DFT results

Task: estimate the r²SCAN+rVV10 result for the reaction N-TiCl3* + NH3 + NH3 → N-TiCl2(NH2)* + NH3·HCl (co-reactant's ligand exchange; following N-H* + TiCl4 → N-TiCl3* + HCl; the grafted Ti is bonded to one N and two NH of the surface) on TiN(111), with a full layer of NH in the places of the next N (0.93 nm² cell) (remark: the saddle covers only a later part of the step; the saddle covers only part of the step; the saddle may be that of another motion).
Answer: Ti-N distance at the transition state (a bond that the reaction forms) 3.60 Å, N-H distance at the transition state (a bond that the reaction breaks) 1.02 Å, Ti-Cl distance at the transition state (a bond that the reaction breaks) 5.98 Å and lower bound on the transition state's imaginary frequency 37 cm-1